Simulation summary

Calculations on K2MoBr4Cl2 [#12] with HSE06 yield a sizes of the largest moments within atomic spheres (Mo) of 1.39 μB.
With HSE06, we obtain for Na2BaHgF8 [P2/m] a sizes of the largest moments within atomic spheres (Hg) of 0.56 μB and a sizes of the largest moments within atomic spheres (F) of 0.24 μB.